According to GFN1-xTB (tight binding), monoclinic Bi2PbTe2Se2 [P2/m] has an isotropic shear modulus μ (Hill approximation) of 23.31 GPa, a polycrystalline Young's modulus (Hill) of 61.37 GPa, a frequency of the highest optical mode at Γ in the computed cell of 205.4 cm^-1, an excess enthalpy over a mechanical mixture of R-3m PbBi2Te4 and R-3m PbBi2Se4 of 13.14 meV per atom and a polycrystalline Poisson's ratio ν (Hill average) of 0.316.